DFT results

Compound  Case  Functional  Remark  Segregation energy from a substitutional site in bulk Cu (negative if bound) (most stable site) [eV]
Si-doped Σ9 (221)[1-10] symmetric tilt grain boundary of fcc Cu  one solute per 0.77 nm² of boundary area  r²SCAN  this method missed its lab check  -0.22